DFT results

* SiH2I2* → SiH2I* + I* on Cl-precovered, Si-terminated TaSi2(10-12) (9.2 Cl/nm²), cell cross-section 1.53 nm^2: optB88-vdW//rev-vdW-DF2 (remark: the same calculation in rev-vdW-DF2 missed its lab check on clean surfaces' barriers; the surface itself rearranges; the layer rearranges into a higher form than its reference, and a lower one may exist; the layer has a lower arrangement that the search missed; the barrier may be too high, as the path starts above the reactants' lowest state; counts from the reactant's rearranged layer; the top may be too high, as its layer is in a higher form than the reactant's; may include a further rebuilding of the surface; the layer is metastable; DFT didn't follow the whole path) reverse E_a relative to isolated adsorbed products 1.54 eV
* reaction Ni(Cp)* → Ni(cyclo[CCHCHCHCH])* + H* on Al/Ni-terminated NiAl(110) precovered with 3.2 I per nm², cell cross-section 0.94 nm^2: optB88-vdW//rev-vdW-DF2 (remark: the same calculation in rev-vdW-DF2 missed its lab check on clean surfaces' barriers; an adsorbate's ring lies on the surface, and has nearly left its metal; the barrier may be too high, as the path starts above the reactants' lowest state) reverse E_a relative to isolated adsorbed products 1.05 eV
* step CH3CH2OH* + F* → CH3CH2O* + HF* on Ru(0001) with a preadsorbed F coverage of 11.8 nm⁻², cell cross-section 1.02 nm^2: r2SCAN+rVV10//rev-vdW-DF2 (remark: the same calculation in rev-vdW-DF2 missed its lab check on clean surfaces' barriers; an adsorbed state may be short-lived) reverse E_a relative to isolated adsorbed products 1.55 eV
* the reaction SiH2I2* → SiHI2* + H* on Ru/Si-terminated CsCl-type RuSi(110) precovered with 5.1 I per nm², 0.97 nm² cell: rev-vdW-DF2 (remark: this method missed its lab check on clean surfaces' barriers; the layer rearranges into a higher form than its reference, and a lower one may exist) reverse E_a relative to isolated adsorbed products 0.59 eV
* the reaction SiH3Cl* → SiH2Cl* + H* on Ni-terminated δ-Ni2Si(100) (axes b < a < c) precovered with 2.9 PF3 per nm², 1.05 nm² cell: rev-vdW-DF2 (remark: this method missed its lab check on clean surfaces' barriers; the layer rearranges into a higher form than its reference, and a lower one may exist) reverse E_a relative to isolated adsorbed products 0.38 eV
* reaction H2* + O* → OH* + H* on Si-terminated Mo3Si(110) precovered with 14.8 O per nm², cell cross-section 1.35 nm^2: rev-vdW-DF2 (remark: this method missed its lab check on clean surfaces' barriers; the surface itself rearranges; the layer rearranges into a higher form than its reference, and a lower one may exist; the layer has a lower arrangement that the search missed) reverse E_a relative to isolated adsorbed products 2.66 eV
* the reaction NH3* + Br* → NH2* + HBr* on Mo(321) precovered with 6.3 Br per nm², 1.11 nm² cell: optB88-vdW//rev-vdW-DF2 (remark: the same calculation in rev-vdW-DF2 missed its lab check on clean surfaces' barriers) reverse E_a relative to isolated adsorbed products 0.45 eV
* H loss from Si3H8* to give SiH3SiHSiH3* and H* on the Si-terminated (112) facet of tetragonal-phase WSi2 already carrying 12.9 O adatoms per nm², cell cross-section 1.24 nm^2: rev-vdW-DF2 (remark: this method missed its lab check on clean surfaces' barriers; the surface itself rearranges; may include a further rebuilding of the surface) reverse E_a relative to isolated adsorbed products 1.44 eV, saddle-point energy with respect to the gaseous reactant 0.43 eV
* H2* → 2 H* on Cp-precovered Ir(211) (2.2 Cp/nm²), cell cross-section 1.82 nm^2: r2SCAN+rVV10//rev-vdW-DF2 (remark: the same calculation in rev-vdW-DF2 missed its lab check on clean surfaces' barriers; the saddle is mainly another motion than the bond's breaking) reverse E_a relative to isolated adsorbed products 1.31 eV
* the reaction Si3H8* → SiH3SiH2* + SiH3* on Ni/Si-terminated NiSi(111) precovered with 1.9 dmap per nm², 1.54 nm² cell, dmap: 1-dimethylamino-2-propoxide: rev-vdW-DF2 (remark: this method missed its lab check on clean surfaces' barriers; the layer has a lower arrangement that the search missed; getting through the layer probably has a higher barrier; only an estimate, as no saddle converged) reverse E_a relative to isolated adsorbed products 1.77 eV, saddle-point energy with respect to the gaseous reactant -0.05 eV
* decomposition of SiH2I2* to SiHI2* + H* on Co/Si-terminated CoSi(100) preloaded with 1.9 (Cp)/nm², cell cross-section 1.56 nm^2: optB88-vdW//rev-vdW-DF2 (remark: the same calculation in rev-vdW-DF2 missed its lab check on clean surfaces' barriers) reverse E_a relative to isolated adsorbed products 0.33 eV, saddle-point energy with respect to the gaseous reactant -2.05 eV
* reaction (Cp)* → cyclo[CCHCHCHCH]* + H* on Si-terminated PtSi(011) (axes b < a < c) precovered with 15.8 Si per nm², cell cross-section 1.58 nm^2: RPBE//rev-vdW-DF2 (remark: the surface itself rearranges; the layer rearranges into a lower form than its reference; an adsorbed state may be short-lived; the search may have missed a lower arrangement of the layer) reverse E_a relative to isolated adsorbed products 1.49 eV
* CH3CH2I* → CH2CH2I* + H* on Rh(111) with 1.3 hfac ligands per nm² preadsorbed, 1.57 nm² cell, hfac: hexafluoroacetylacetonate: RPBE//rev-vdW-DF2 (remark: an adsorbed state may be short-lived; further bonds break past the saddle) reverse E_a relative to isolated adsorbed products 0.63 eV
* TaBr* dissociation to Ta* + Br* on Al-precovered (6.5 nm⁻²) Al-terminated Al3Ta(110), cell cross-section 1.4 nm^2: rev-vdW-DF2 (remark: this method missed its lab check on clean surfaces' barriers; an adsorbed state may be short-lived; the barrier may be too high, as the path starts above the reactants' lowest state; the surface itself rearranges) reverse E_a relative to isolated adsorbed products 0.35 eV
* Si2H6* → 2 SiH3* over Si-terminated NiSi2(111) bearing 1.7 PF3 per nm², cell cross-section 1.15 nm^2: rev-vdW-DF2 (remark: this method missed its lab check on clean surfaces' barriers; an adsorbed state may be short-lived; only an estimate, as no saddle converged) reverse E_a relative to isolated adsorbed products 1.89 eV
* reaction H2O* + O* → 2 OH* on Al/Rh-terminated RhAl(110) precovered with 6.9 Al(CH3) per nm², cell cross-section 1.01 nm^2: RPBE//rev-vdW-DF2 (remark: the surface itself rearranges; the layer rearranges into a higher form than its reference, and a lower one may exist; an adsorbed state may be short-lived) reverse E_a relative to isolated adsorbed products 1.45 eV
* SiH2Cl2* → SiH2Cl* + Cl* on the Si-terminated NbSi2(10-12) surface with 7.8 CH3/nm² preadsorbed, cell cross-section 1.53 nm^2: optB88-vdW//rev-vdW-DF2 (remark: the same calculation in rev-vdW-DF2 missed its lab check on clean surfaces' barriers; the surface itself rearranges; the layer rearranges into a higher form than its reference, and a lower one may exist; may include a further rebuilding of the surface) reverse E_a relative to isolated adsorbed products 1.27 eV
* the reaction Al(CH3)3* → Al(CH3)2* + CH3* on Al/Co-terminated CoAl(110) precovered with 3.3 CH2CHCH2 per nm², 0.91 nm² cell: RPBE//rev-vdW-DF2 (remark: only an estimate, as no saddle converged; DFT didn't follow the whole path) reverse E_a relative to isolated adsorbed products 1.65 eV, saddle-point energy with respect to the gaseous reactant 1.29 eV
* reaction AlH(CH3)2* → AlH(CH3)* + CH3* on Al/Ir-terminated IrAl(110) precovered with 7.8 Cl per nm², cell cross-section 1.02 nm^2: r2SCAN+rVV10//rev-vdW-DF2 (remark: the same calculation in rev-vdW-DF2 missed its lab check on clean surfaces' barriers; the layer rearranges into a higher form than its reference, and a lower one may exist; the saddle has no imaginary mode on a rigid slab; the surface itself rearranges; the barrier may be too low, as DFT didn't follow the whole path) reverse E_a relative to isolated adsorbed products 1.05 eV